Calculated properties

With r²SCAN, we obtain for a neutral vacancy on the Hg sublattice (site 2 of 4) in ZnHg4Se2Te3 (space group Cm) (30-atom cell, from the pure elements) a ΔEf of 1.17 eV.
Calculations on the (11-20) surface of AuRbCsCl (space group R3m) (12.0 Å film) with HSE yield an E_vac − E_VBM of 4.75 eV.
With AM05, we obtain for neutral antisite Ta on the vanadium sublattice in W4VTa (space group P4/mmm) (24-atom cell, from the pure elements) (remark: doubtful: it includes the strain energy of another functional's geometry) a ΔEf of -0.14 eV.
Calculations on the (1 1 0) surface of AlFeMnNb (space group F-43m) (6.2 Å film) with DFT-LDA yield a work function Φ of 4.89 eV.